## the intermediate in the aqueous cleavage of the Ge-H bond of Ge(GeH3)(OH)2-H (a cluster model of germanium) by water, 3 further explicit waters, in pure water, associative path; at this point: adduct
ωB97M-V/SMD//B3LYP-D4 results
WBI of the Ge–H bond to the leaving group: 0.89
IAO atomic charge at the Ge centre: 1.02 e
IAO charge on the leaving H: -0.14 e

## first transition state in the aqueous cleavage of the Ge-H bond of GeH(GeH3)F-H (a cluster model of germanium) by HF, 3 further explicit waters, etchant at 1 mol/L, associative path; at this point: Ge-F forms and 2 H transfers
ωB97M-V/SMD//B3LYP-D4 results
WBI of the Ge–H bond to the leaving group: 0.93
IAO atomic charge at the Ge centre: 0.74 e
IAO charge on the leaving H: -0.11 e
Wiberg index for the partially formed Ge-F bond: 0.32

## third transition state in the aqueous cleavage of the Ge-H bond of GeF3-H by HF, 3 further explicit waters, etchant at 1 mol/L, associative path; at this point: Ge-H breaks and H transfer
ωB97M-V/SMD//B3LYP-D4 results
WBI of the Ge–H bond to the leaving group: 0.27
IAO atomic charge at the Ge centre: 1.83 e
IAO charge on the leaving H: -0.12 e

## transition state in the aqueous oxidation of the Ge-H bond of GeH3-H by peracetic acid, 3 further explicit waters, etchant at 1 mol/L, one-step oxidation; at this point: Ge-O forms, H-O forms, Ge-H breaks and O-O breaks
ωB97M-V/SMD//B3LYP-D4 results
remark: probably too high, as this functional overestimates saddles with a long O-O bond
WBI of the Ge–H bond to the leaving group: 0.64
IAO atomic charge at the Ge centre: 0.48 e
IAO charge on the leaving H: 0.02 e
Wiberg index for the partially formed Ge-O bond: 0.12

## the transition state in the aqueous cleavage of the Ge-H bond of GeH(GeH3)2-H (a cluster model of germanium) by F⁻, 2 further explicit waters, etchant at 1 mol/L, direct path with no adduct; at this point: Ge-F forms, Ge-H breaks and H transfer
ωB97M-V/SMD//B3LYP-D4 results
WBI of the Ge–H bond to the leaving group: 0.17
IAO atomic charge at the Ge centre: 0.54 e
IAO charge on the leaving H: -0.24 e
Wiberg index for the partially formed Ge-F bond: 0.47

## transition state in the aqueous oxidation of the Ge-H bond of Ge(GeH3)2(SiH3)-H (a cluster model of SiGe) by H2O2, 3 further explicit waters, etchant at 1 mol/L, one-step oxidation; at this point: Ge-O forms, H-O forms, Ge-H breaks, O-O breaks and 4 H transfers
ωB97M-V/SMD//B3LYP-D4 results
remark: probably too high, as this functional overestimates saddles with a long O-O bond
WBI of the Ge–H bond to the leaving group: 0.62
IAO atomic charge at the Ge centre: 0.01 e
IAO charge on the leaving H: 0.06 e
Wiberg index for the partially formed Ge-O bond: 0.12

## the intermediate in the aqueous cleavage of the Ge-H bond of Ge(GeH3)(OH)2-H (a cluster model of germanium) by HF2⁻, 3 further explicit waters, etchant at 1 mol/L, associative path; at this point: adduct
ωB97M-V/SMD//B3LYP-D4 results
WBI of the Ge–H bond to the leaving group: 0.90
IAO atomic charge at the Ge centre: 1.06 e
IAO charge on the leaving H: -0.12 e
Ge–F Wiberg index for the newly created bond: 0.37

## the first transition state in the aqueous oxidation of the Ge-H bond of Ge(SiH3)F2-H (a cluster model of SiGe) by peracetic acid, 3 further explicit waters, etchant at 1 mol/L, multistep oxidation; at this point: Ge-O forms and H transfer
ωB97M-V/SMD//B3LYP-D4 results
WBI of the Ge–H bond to the leaving group: 0.90
IAO atomic charge at the Ge centre: 1.09 e
IAO charge on the leaving H: -0.09 e
Wiberg index for the partially formed Ge-O bond: 0.26

## the second transition state in the aqueous cleavage of the Ge-H bond of Ge(GeH3)F2-H (a cluster model of germanium) by HF2⁻, 3 further explicit waters, etchant at 1 mol/L, associative path; at this point: Ge-F forms and 2 H transfers
ωB97M-V/SMD//B3LYP-D4 results
WBI of the Ge–H bond to the leaving group: 0.86
IAO atomic charge at the Ge centre: 1.18 e
IAO charge on the leaving H: -0.16 e
Wiberg index for the partially formed Ge-F bond: 0.31